DFT results

Crystal & Space group & Method & Remark & Result \\
\hline
tetragonal MoO$_{3}$ (molybdic oxide) & P4/nmm & r2SCAN+SOC & The undoped crystal's own electrons and holes change the coefficient by 10 μV/K or more up to 10²⁰ per cm³ at 300 K, up to 10²⁰ at 600 K and up to 10²¹ at 900 K, and the second set's often at heavier doping and lower temperature too. Those values, of which some even have their sign reversed, hang on the gap, and on giving electrons and holes the same relaxation time. r2SCAN usually makes a gap too narrow. HSE06 gives these bands a gap of 0.82 eV & n$_{i}$ at 300 K 9.3e+18 per cm³; n$_{i}$ at 600 K 5.5e+19 per cm³; n$_{i}$ at 900 K 1.2e+20 per cm³ \\
orthorhombic Cu$_{2}$GeS$_{3}$ (copper germanium sulphide) & Imm2 & HSE06+SOC & - & n$_{i}$ at 600 K 1.4e+17 per cm³; n$_{i}$ at 900 K 2.4e+18 per cm³ \\
orthorhombic ordered Cd$_{0.25}$Zn$_{0.75}$O & Pmn2$_{1}$ & r2SCAN+SOC & The undoped crystal's own electrons and holes change the coefficient by 10 μV/K or more up to 10¹⁹ per cm³ at 900 K, and the second set's often at heavier doping and lower temperature too. Those values, of which some even have their sign reversed, hang on the gap, and on giving electrons and holes the same relaxation time. r2SCAN usually makes a gap too narrow. HSE06 gives these bands a gap of 1.98 eV & n$_{i}$ at 600 K 2.1e+16 per cm³; n$_{i}$ at 900 K 5.3e+17 per cm³ \\
tetragonal SnIn$_{2}$CdAs$_{4}$ & I$\bar{4}$2m & HSE06+SOC & - & n$_{i}$ at 300 K 2.7e+15 per cm³; n$_{i}$ at 600 K 1.8e+17 per cm³; n$_{i}$ at 900 K 1e+18 per cm³ \\
tetragonal AgTlI$_{2}$ & I4/mcm & HSE06+SOC & - & n$_{i}$ at 900 K 1.2e+15 per cm³ \\
wurtzstannite copper cadmium germanium sulfide & - & HSE06+SOC & - & n$_{i}$ at 900 K 1.2e+15 per cm³ \\
rhombohedral Pt$_{2}$S$_{3}$ (platinum sesquisulfide) & R$\bar{3}$m & r2SCAN+SOC & The undoped crystal's own electrons and holes change the coefficient by 10 μV/K or more up to 10²¹ per cm³ at 300 K, up to 10²¹ at 600 K and up to 10²¹ at 900 K, and the second set's often at heavier doping and lower temperature too. Those values hang on the overlap, and on giving electrons and holes the same relaxation time. r2SCAN can close a real gap. HSE06 gives these bands no gap & n$_{i}$ at 300 K 4.7e+21 per cm³; n$_{i}$ at 600 K 4.7e+21 per cm³; n$_{i}$ at 900 K 4.7e+21 per cm³ \\
BiGeTe3 & P-31m & r2SCAN+SOC & The undoped crystal's own electrons and holes change the coefficient by 10 μV/K or more up to 10¹⁸ per cm³ at 300 K, up to 10¹⁹ at 600 K and up to 10²⁰ at 900 K, and the second set's often at heavier doping and lower temperature too. Those values, of which some even have their sign reversed, hang on the gap, and on giving electrons and holes the same relaxation time. r2SCAN usually makes a gap too narrow. HSE06 gives these bands a gap of 0.08 eV & n$_{i}$ at 300 K 3.6e+17 per cm³; n$_{i}$ at 600 K 3.4e+18 per cm³; n$_{i}$ at 900 K 1.3e+19 per cm³ \\